{"compound": "TMS-functionalized α-cristobalite SiO₂(101) with 2.4 O-TMS and 2.4 OH per nm²", "system": "O atom (in C5H5F3O2; bonded to C, and to Si of the surface; accepting an H bond from O) of reacted trifluoroacetylacetone (enol) (turned into C6H8F3O2 (with CH3 from the slab, on Si)), adsorbed at an areal density of 0.61/nm²", "method": "HSE06 ΔSCF on r²SCAN+rVV10 geometries", "remark": "its lab check passed, but had no case like this; one of several forms of this termination; other products may be lower", "binding energy E_b of the oxygen 1s level with respect to the vacuum level of the surface without adsorbates (calibrated to one measured line) [eV]": 537.01, "O 1s CLS relative to the substrate component [eV]": -0.22}
{"compound": "hydroxylated (-111) surface of monoclinic HfO₂ with 2.3 terminal and 2.3 bridging OH groups per nm²", "system": "surface O atom (bonded to H and Hf, and to Si of the adsorbate; 0.2 Å above the adsorbate-free surface's top heavy atom) beside intact adsorbed SiCl2, adsorbed at an areal density of 0.76/nm²", "method": "HSE06 ΔSCF on r²SCAN+rVV10 geometries", "remark": "its lab check passed, but had no case like this; at best metastable, as a reacted form is lower", "binding energy E_b of the oxygen 1s level with respect to the vacuum level of the surface without adsorbates (calibrated to one measured line) [eV]": 537.52, "O 1s CLS relative to the substrate component [eV]": 2.32}